Computed values

RuSnBa2O6 [Fm-3m, no. 225] was studied in DFT (PBE), where its net magnetization equals 0.22 μB per atom.
Within DFT (PBEsol), CoRu2MnGe2 [P3m1, no. 156] is found to have a net magnetization of 0.67 μB per atom.
TiMnAsP [P3m1, no. 156] was studied in DFT (PBE), where its net magnetization equals 0.74 μB per atom.
Within rev-vdW-DF2, manganese disulphide [R-3m, no. 166] (constrained to the TaS2 lattice) is found to have a net magnetization of 0.98 μB per atom.
Within WC, FeTiSr2O6 [Fm-3m, no. 225] (remark: doubtful) is found to have a net magnetization of 0.20 μB per atom.
FeCoC2O6 [R-3] (-1.6% biaxial strain in the (0001) plane) was studied in PBE+U, where its net magnetization equals 0.70 μB per atom.
Measurements on GaMn3C (cubic perovskite, Pm-3m) find a saturation moment per atom of 0.852 μB (ferromagnetic cubic phase). antiperovskite GaMn3C (AFM, alternating (111) planes) was studied in DFT (PBEsol), where its net magnetization equals 0.00 μB per atom.
SnRu3YSi [P-6m2, no. 187] (under biaxial strain of +3.6% in the (0001) plane) was studied in DFT (PBEsol), where its net magnetization equals 0.00 μB per atom.